{"formula": "cubic Co21Mn2B6", "sg": "Fm-3m", "case": "(001) in-plane biaxial strain of +1.5%", "xc": "DFT (LDA)", "total magnetic moment per atom [μ_B/atom]": 0.75}
{"formula": "tetragonal ZnFe5", "sg": "P4/mmm", "xc": "DFT-PBEsol", "remark": "doubtful", "total magnetic moment per atom [μ_B/atom]": 1.85}
{"formula": "Mg3ZnV2O8", "sg": "R-3m", "case": "+1.2% uniaxial strain along [0001]", "xc": "DFT-HSE06", "total magnetic moment per atom [μ_B/atom]": 0.14}
{"formula": "rhombohedral TiMo2Hf2O10", "sg": "R3m", "xc": "TPSS", "total magnetic moment per atom [μ_B/atom]": 0.27}